Zr3TaGa2 [P-3m1] was studied in hybrid DFT (HSE06), where its computed energy gap equals 0.00 eV. cubic Be3 Hg1 S4 [P-43m] was studied in SevenNet-0 (machine-learned potential), where its heat of formation equals -0.71 eV atom⁻¹.